Computed values

r²SCAN run on Y3GaO6 (1 1 0) surface [Cmc21] finished: surface energy = 1.12 J/m²
r²SCAN run on ZrTa2Al4 (3 0 1) surface [I4/mmm] finished: surface energy = 2.25 J/m²
r2SCAN+rVV10 run on half-Heusler MgCuSb [F-43m], (100) surface finished: surface energy = 1.07 J/m²
r2SCAN+rVV10 run on In8As7P [F-43m], (100) surface finished: surface energy = 0.89 J/m²
r²SCAN run on Ca3Ir4Ge4 (1 1 0) surface [I-43m] finished: surface energy = 1.32 J/m²
r²SCAN run on GdNi2Zn3 (20-21) surface [P6/mmm] finished: surface energy = 1.49 J/m²
r²SCAN run on CaCu4Al8 (1 0 0) surface [I4/mmm] finished: surface energy = 1.08 J/m²
GGA-PBEsol run on Co4AlGe3 [R3], (2-1-13) surface finished: surface energy = 1.81 J/m²
r²SCAN run on Pr3BiO4Br4 (0 0 1) surface [P4mm] finished: surface energy = 0.09 J/m²
r²SCAN run on Pt5Ge2 [P4/mmm], (113) surface finished: surface energy = 1.36 J/m²
r²SCAN run on Y2AgTl (1 1 0) surface [Fm-3m] finished: surface energy = 1.01 J/m²
r²SCAN run on Hg2Cd2ZnSe5 (1 0 0) surface [I-4m2] finished: surface energy = 0.29 J/m²
r²SCAN run on Pd2ZrSn (3 3 1) surface [Fm-3m] finished: surface energy = 1.43 J/m²
r²SCAN run on ScAlN2 (1 2 0) surface [Pna21] finished: surface energy = 1.91 J/m²
r²SCAN run on ζ-Ti4N3 (10-17) surface finished: surface energy = 1.73 J/m²
r²SCAN run on Ag2CdSiTe4 (1 0 5) surface [I-42m] (remark: perhaps lowered by a distortion) finished: surface energy = 0.30 J/m²
r²SCAN run on Gd5Y3O12 [I212121], (011) surface finished: surface energy = 1.27 J/m²
r²SCAN run on BaZn2O3 (0 1 1) surface [Immm], terminated at a different atomic plane (remark: may be polar) finished: surface energy = 2.03 J/m²
r2SCAN+rVV10 run on SrAg2Bi2 (1 0 3) surface [P4/nmm] finished: surface energy = 0.67 J/m²
r²SCAN run on Ti10GeSb6 (0001) surface [P-31m] finished: surface energy = 1.19 J/m²
r2SCAN+rVV10 run on RbSH (2 1 1) surface [I4/m] finished: surface energy = 0.28 J/m²
r2SCAN+rVV10 run on Pb3Ge (2 1 1) surface [P-4m2] finished: surface energy = 0.38 J/m²
r2SCAN+rVV10 run on Bi3In3S8 (12-32) surface [R-3m] finished: surface energy = 0.35 J/m²
r²SCAN run on Mg4AuTi5O16 (1 1 -1) surface [P1] finished: surface energy = 0.95 J/m²